Simulation summary

* COOH adsorbed on Mo(110) precovered with 1.1 PhMe per nm², 1.75 nm² cell: r²SCAN+rVV10//rev-vdW-DF2 (remark: the same calculation in rev-vdW-DF2 missed its lab check on clean surfaces) energy of formation from H2O(g), CH4(g) and H2(g) 0.59 eV
* Ir(CF3C(O)CC(CF3)O)(CO)2 adsorbed on Ir(100): rev-vdW-DF2 (remark: this method missed its lab check) formation energy relative to Ir(s), CH4(g), H2O(g), HF(g) and H2(g) 10.87 eV
* NH2NH_ad on the rhodium (111) facet already bearing Cp ligands at a surface density of 1.3 nm⁻², 1.57 nm² cell: r²SCAN+rVV10//rev-vdW-DF2 (remark: the same calculation in rev-vdW-DF2 missed its lab check on clean surfaces; the slab's lower magnetic state isn't used) E_form using NH3 gas and H2 gas as references 0.66 eV